Calculated properties

1. cubic GeTiO₄ (F4̄3m), neutral Ti-on-Ge antisite (Ti_{Ge}), supercell size: 24 atoms: DFT (PBEsol) avg. 1NN radial relaxation around the defect (+ outward, − inward) 0.060 Å, maximum atomic displacement in the host lattice 0.277 Å
2. t-zirconia(100), 7.2 Å thick layer: HSE06@PBE theoretical band-gap energy 5.4 eV [lab value: bulk ZrO2 (tetragonal, P42/nmc): band gap 5.8 eV]
3. trigonal Ga₂InAsSb₂ (P3m1), neutral As self-interstitial (Asᵢ), 24-atom supercell, elemental reference states: DFT (PBEsol) defect formation enthalpy ΔHf 1.8 eV
4. Cr3Ge (Pm-3n), neutral Cr vacancy, 32-atom cell, Cr-rich: DFT (PBEsol) defect formation enthalpy ΔHf 1.9 eV
5. WGeSi (C2/m), (100) surface, 8.3 Å film: DFT (PBE) DOS within ~0.2 eV of EF 0.524 states/eV per atom
6. Bi₃La, film, in (111) orientation,, with a thickness of about 9 Å: HSE06 hybrid DFT theoretical band-gap energy 0.0 eV
7. InOCl (Pmmn): PBE+D3(BJ) volume 20 A^3/atom
8. cubic PtCsRbI₆ (F4̄3m): rev-vdW-DF2 theoretical largest spacing between adjacent energy levels near the Fermi level 0.320 eV, theoretical HOMO-LUMO energy gap ΔEHL 0.320 eV
9. orthorhombic SiGeCO₂ (C222₁): PBE+D3(BJ) bulk modulus B0 69 GPa
10. Bi2Sb2Se3Te3, sheet: DFT (PBEsol) (remark: doubtful) VBM depth below vacuum 5.6 eV
11. rhombohedral ZrSi₅C₆ (R3), neutral Si-site vacancy (V_{Si}) (site 3 of 3), 24-atom supercell, elemental reference states: revPBE (remark: doubtful: it includes the strain energy of another functional's geometry) defect formation enthalpy ΔHf 7.3 eV
12. monoclinic ordered Sn₀.₅Si₀.₁₂₅Ge₀.₃₇₅ (Pm), neutral Sn-site vacancy (V_{Sn}) (site 1 of 4), 32-atom supercell, elemental reference states: r2SCAN meta-GGA (remark: doubtful: it includes the strain energy of another functional's geometry) defect formation enthalpy ΔHf 3.0 eV
13. tetragonal Au₃Ag₂Pt (P4mm): PET-MAD-S 1.6 (machine-learned potential) volume 17 A^3/atom
14. cubic Sc₄ZnMgS₈ (F4̄3m): r2SCAN meta-GGA volume 21 A^3/atom
15. tetragonal silica(100) (I4₁/amd), 3.5 Å thick layer: PBE0@PBE VBM depth below vacuum 9.9 eV [lab value: SiO2 (amorphous): ionisation energy 9.4 eV]
16. orthorhombic ordered W₀.₂₅Mo₀.₇₅O₃ (Amm2), free-standing 2D crystal, 2L: rev-vdW-DF2 (remark: doubtful) EA 8.2 eV
17. In2GaSbAs2 (P3m1), (11-20) surface, 4.4 Å film: HSE06 hybrid DFT VBM depth below vacuum 5.4 eV
18. monoclinic ordered Sn₀.₅Si₀.₅O₂ (Pc): DFT (PBEsol) formation energy from the elements -2.1 eV atom⁻¹
19. simple cubic Ge (Pm-3m), neutral B interstitial, 32-atom cell, from the pure elements: DFT (PBEsol) defect formation enthalpy ΔHf 1.8 eV
20. tetragonal LuAP (I4/mcm): DFT (PBE) average high-frequency dielectric constant 4.321, n∞ (orientational average) 2.079, birefringence (ne − no) 0.100 [lab value: LuAlO3 (Pnma): refractive index 1.94 (298 K, Ce-activated)]
21. tetragonal Al₂CoRh (P4/mmm), neutral Co-site vacancy (V_{Co}), supercell size: 32 atoms: r2SCAN meta-GGA DOS within ~0.4 eV of EF 0.257 states/eV per atom, spin polarisation near the Fermi level 15.01 %, total spin magnetic moment of the cell 1.387 μB, largest single-site spin moment (m_max) 0.646 μB
22. monoclinic SnHfS₄ (P2/m), Nb atom occupying a Hf lattice site (Nb_{Hf}), biaxially strained by +1.5% in (100) (hexagonal {0001}), doped at 1 in 4: optB88-vdW energy of substitution 1.6 eV
23. Pd4Ni2Si3 (Amm2): DFT (PBEsol) unit-cell edge length a 3.458 Å, b 10.61 Å, c-axis lattice parameter 6.305 Å, density ρ 9.005 g/cm^3, average nearest-neighbor distance ⟨dNN⟩ 2.362 Å, shortest interatomic distance 2.306 Å
24. monoclinic MoTaS₄ (Cm), free-standing 2D crystal, layer number N = 1: revPBE (remark: doubtful: it includes the strain energy of another functional's geometry) formation energy from the elements -0.9 eV atom⁻¹